InHfS₂ [R3̄m] by r2SCAN+rVV10 => volume 23 Å³ per atom
KLaF₄ [P4/mmm] by DFT (r2SCAN) => static dielectric constant 8
Nb4C3 [R-3m] by DFT (r2SCAN) => share of sunlight that a flat surface absorbs 43 %, plasmonic quality −ε1/ε2 at 633 nm 0.00, reflectance at 633 nm 55 %, contrast of the reflectance between polarisations at 633 nm 12 points, ratio of the second-greatest to the greatest of the three principal plasma energies 1
K₂SiTe₃ [P1̄] by G0W0 with spin-orbit coupling => computed band gap 2.6 eV
CuPtPS₂ [Cmc2₁] by hybrid DFT (HSE06) => computed least direct gap 1.26 eV
WO₃ [Cmcm] by r2SCAN+D4 => hole mass in the lightest direction 1.13 mₑ, holes' distance to the next band at their edge 0.00 eV, mean electron mass within the layers 0.22 mₑ
AlBr3 [P21/c] by r2SCAN+rVV10 => highest vibration at Γ, without the longitudinal shift 490 cm⁻¹, strongest Raman line between 120 and 400 cm⁻¹ 208 cm⁻¹, scattering efficiency of the strongest Raman line between 120 and 400 cm⁻¹ 218.7 10⁻⁹ per cm and steradian, scattering efficiency of all the Raman lines between 120 and 400 cm⁻¹, longitudinal ones aside 279.8 10⁻⁹ per cm and steradian, share of the strongest Raman line between 120 and 400 cm⁻¹ in the spectrum's area 39 %
TaCoSi [Pnma] by r2SCAN+rVV10 => width of the hyperbolic range of photon energy 0.00 eV, chroma C* 2, lightness L* 77, redness a* 0.00, yellowness b* 2, least plasma energy over polarisations 1.19 eV
Na₂Sr₂Ti₄VSi₂O₁₆(PO₄) [C2] by DFT (r2SCAN) (remark: without LO-TO splitting) => highest zone-center phonon 1057 cm⁻¹
CsKTa2S6 [P1] by r2SCAN, of the electrons alone => refractive index 2.173, birefringence 0.567
ReAl6 [Cmcm] by DFT-PBE => formation energy -0.2 eV per atom
BiB3O6 [Pca21] by DFT (r2SCAN) => density 6.34 g/cm³, energy above competing phases -18 meV/atom, cohesive energy 6.10 eV/atom; vs measured: BiB3O6 (C2): density 4.9 g/cm³
CuHgAlBr₆ [C2] by hybrid DFT (HSE06) => computed band gap 2.6 eV
Tl₄V₂O₇ [R3̄m] by r2SCAN, averaged at 300 K => mean hole mass 0.68 mₑ
LaBe₂N₂ [I4/mcm] by DFT (r2SCAN) => formation energy -1.2 eV per atom
RhIr [Fd3̄m] by DFT (r2SCAN) => magnetic moment 0.0 μB per atom
Cu7Ga11S20 [P222] by a calculation of effective masses (r2SCAN on HSE06+D3's structure, without spin-orbit coupling) => mean hole mass 1.30 mₑ, density-of-states mass of the electrons 0.25 mₑ, electron mass in the lightest direction 0.23 mₑ, electron mass in the heaviest direction 0.31 mₑ, electrons' distance to the next band at their edge 0.76 eV, density-of-states mass of the holes 2.12 mₑ
Os₂TiAl [Fm3̄m] by DFT-PBEsol => phonon-limited resistivity at 300 K along the best direction 16.11 μΩ cm, ratio of the highest to the lowest resistivity by direction 1.00, phonon-limited resistivity at 77 K by Ziman's formula 2.32 μΩ cm, rise of the phonon-limited resistivity with temperature at 300 K 0.37 % per K, Drude lifetime of the electrons at 300 K 12.9 fs, plasma energy in PBEsol 4.85 eV
Zr₇O₉F₁₀ [Pbam] by r2SCAN+rVV10 => computed band gap 3.4 eV
W₂ReAlSi₅ [I4mm] by DFT (r2SCAN) => formation energy -0.4 eV per atom
Ba₂PtIrN₂ [P4/mmm] by DFT-PBEsol => volume 21 Å³ per atom
BaZnSiO4 [I-4] by DFT (r2SCAN) => electronic permittivity 2.97, lowest optical vibration at Γ 119 cm⁻¹, highest vibration at Γ, with the longitudinal shift 983 cm⁻¹, mean frequency of the polar vibrations 172 cm⁻¹
CeIr₂Al [R3̄m] by DFT (r2SCAN) (remark: the magnetic order is undecided) => largest atomic moment 0.90 μB, magnetisation 0.09 T, size of the spin polarisation at Fermi level 18 %, lead of parallel spins over the best other order 2.6 meV per magnetic atom
Na₃HSe₂ [R3c] by DFT (r2SCAN) => density 2.66 g/cm³, energy above competing phases 35 meV/atom, cohesive energy 2.72 eV/atom
HgCdS2 [R-3m] by r2SCAN+rVV10 => lowest optical vibration at Γ 57 cm⁻¹, highest vibration at Γ, with the longitudinal shift 405 cm⁻¹
CsY(SeO₃)₂ [Pa3̄] by DFT (r2SCAN) => density 4.55 g/cm³, energy above competing phases -30 meV/atom, cohesive energy 4.62 eV/atom
MoO₃·H₂O [P1̄] by r2SCAN+D4 => density 3.49 g/cm³, energy above competing phases 22 meV/atom; vs measured: density 3.4 g/cm³ (triclinic)
Ta4CoGe [I422] by DFT (r2SCAN) => density 14.70 g/cm³, energy above competing phases 31 meV/atom, cohesive energy 7.04 eV/atom, states at Fermi level 0.76 per eV per atom
CsRhS₂ [R3̄m] by DFT (r2SCAN) => magnetic moment 0.0 μB per atom
RbNaHfO₃ [Cmcm] by hybrid DFT (HSE06) => computed least direct gap 5.41 eV
Ba₅Ga₂Se₈ [Cmce] by r2SCAN+rVV10 => volume 30 Å³ per atom
SiCH₂Br₂ [Ima2] by hybrid DFT (HSE06) => computed least direct gap 5.63 eV